a Ge dangling bond (backed by three Ge) near the interface of HfO2 on Ge(001) (0.6 Å into the Ge from interface 1, the upper (001) face of Ge against HfO2, total charge 0, reaction: Ge-H → bare Ge + H in a nearby bond) was studied in RPBE (remark: one path at one site in one model; not checked against measurements), where its energy of the final state relative to the initial state equals 0.92 eV.
Within RPBE, V_O near the interfaces of SiO2 on polar-terminated GaN (1.2 Å into the amorphous SiO2 from interface 1, the Ga face, (0001), of GaN against SiO2, total charge 0, reaction: the O vacancy + H2 → 2 H on its cations) (remark: one path at one site in one model; not checked against measurements) is found to have an energy of the final state relative to the initial state of -0.36 eV.
A Si dangling bond (backed by two Si and one Ge, a centre of the Pb family) near the interface of SiO2/Si0.5Ge0.5(001) strained to Si (0.9 Å into the Si0.5Ge0.5 from interface 1, total charge 0, reaction: Si-H → bare Si + H in a nearby bond) was studied in hybrid DFT (HSE06) (remark: one path at one site in one model; the products have a lower arrangement; this method missed its lab check), where its energy of the final state relative to the initial state equals 1.95 eV.